{"compound": "In₄Ga₂PAs₅", "space_group": "P1", "system": "titanium substitutional on indium (TiIn) (site 1 of 4), 1 in 12", "method": "HSE06", "calculated energy gap between occupied and unoccupied states [eV]": 0.932, "net μ_spin per cell [μB]": 1, "maximum atom-resolved spin moment [μB]": 0.886}
{"compound": "Mn₂CoSb(110) slab", "space_group": "F4̄3m", "system": "4.2 Å film", "method": "PBEsol+SOC", "average DOS within approximately ±0.2 eV of the Fermi level [states/eV per atom]": 0.892, "maximum atom-resolved spin moment [μB]": 3.662, "magnitude of the largest atomic orbital magnetic moment [μB]": 0.059}
{"compound": "Ba2NF", "space_group": "R-3m", "system": "(10-10) surface, 10.2 Å film", "method": "LDA", "ionization potential (IP) [eV]": 0.62}
{"compound": "Ca₃Mg₄Y₂", "space_group": "P3̄m1", "method": "MS-B86bl", "remark": "doubtful: it includes the strain energy of another functional's geometry", "ΔEf [eV atom⁻¹]": -0.01}
{"compound": "CdHg6SeTeS5", "space_group": "Cm", "method": "Stillinger-Weber (force field)", "compression modulus [GPa]": 61}
{"compound": "La₂AlSi(010) slab", "space_group": "Amm2", "system": "6.7 Å film", "method": "LDA", "work function [eV]": 3.29}
{"compound": "CaPd₂Ag₄", "space_group": "I4/mmm", "system": "neutral palladium-site vacancy (VPd), 28-atom cell", "method": "r2SCAN+SOC", "average DOS within approximately ±0.4 eV of the Fermi level [states/eV per atom]": 0.315}
{"compound": "Heusler TiCu₂Al", "system": "zinc substitutional on aluminum (ZnAl), 1 in 8", "method": "HSE06", "substitution energy [eV]": 0.46}
{"compound": "HfCu₂", "space_group": "I4/mmm", "method": "r²SCAN", "unit-cell edge length a [Å]": 3.257, "c [Å]": 8.362}
{"compound": "Cd₂ZnSSe₂", "space_group": "Pm", "method": "HSE06", "calculated maximum bandgap in the neighbourhood of the Fermi energy [eV]": 1.736, "calculated energy gap between occupied and unoccupied states [eV]": 1.736}
{"compound": "Hf₂IrPd", "space_group": "Cmcm", "method": "optB88-vdW", "average DOS within approximately ±0.2 eV of the Fermi level [states/eV per atom]": 0.683}
{"compound": "Hf₄SnSe₈Te₂", "space_group": "P3m1", "method": "r2SCAN+D3(BJ)", "unit-cell edge length a [Å]": 3.806, "c [Å]": 31.73}
{"compound": "Sr₂ZnNBi(010) slab", "space_group": "P2₁/m", "system": "8.4 Å film", "method": "vdW-DF-cx", "CBM depth below vacuum [eV]": 2.31}
{"compound": "kesterite-type CZTSe", "system": "platinum substitutional on tin (PtSn), 1 in 5", "method": "r2SCAN+D3(BJ)", "substitution energy [eV]": 1.84}
{"compound": "B₄PAsSb₂", "space_group": "I4̄2m", "system": "neutral antimony-on-phosphorus antisite (SbP), 40-atom cell, from the pure elements", "method": "PBEsol", "E_form [eV]": 1.44}
{"compound": "Pt₃In₂", "space_group": "P6₃/mmc", "method": "r²SCAN", "remark": "doubtful", "average DOS within approximately ±0.4 eV of the Fermi level [states/eV per atom]": 0.206}
{"compound": "Ru₂Al₃", "space_group": "I4/mmm", "system": "arsenic substitutional on ruthenium (AsRu), 25% As", "method": "MS2", "average DOS within approximately ±0.4 eV of the Fermi level [states/eV per atom]": 0.218}
{"compound": "SrMoF₆", "space_group": "Fm3̄m", "system": "chlorine substitutional on fluorine (ClF), 1 in 24", "method": "HISS", "net μ_spin per cell [μB]": 8, "maximum atom-resolved spin moment [μB]": 1.307}
{"compound": "NbRuP", "space_group": "Pnma", "system": "(010) surface, 3.7 Å film", "method": "MACE-MPA-0 (machine-learned potential)", "E_surf [J m⁻²]": 2.25}
{"compound": "TaW₄S₉Te", "space_group": "R3m", "method": "optB88-vdW", "average DOS within approximately ±0.4 eV of the Fermi level [states/eV per atom]": 0.167}
{"compound": "CrPd₁₄Te", "space_group": "P4/mmm", "system": "neutral palladium-site vacancy (VPd) (site 5 of 5), 32-atom cell", "method": "HISS", "net μ_spin per cell [μB]": 3.234, "maximum atom-resolved spin moment [μB]": 3.695}
{"compound": "AuCuF₆", "space_group": "C2", "method": "r²SCAN", "V/N [Å3/atom]": 12.3}
{"compound": "ordered CaAuAs₀.₅Sb₀.₅", "space_group": "P3m1", "system": "neutral calcium-site vacancy (VCa) (site 1 of 2), 24-atom cell", "method": "r²SCAN", "average DOS within approximately ±0.4 eV of the Fermi level [states/eV per atom]": 0.256}
{"compound": "Sc6IrTe2", "space_group": "P31m", "system": "Co substituting for Ir, 1 in 6", "method": "r²SCAN", "average DOS within approximately ±0.4 eV of the Fermi level [states/eV per atom]": 0.967}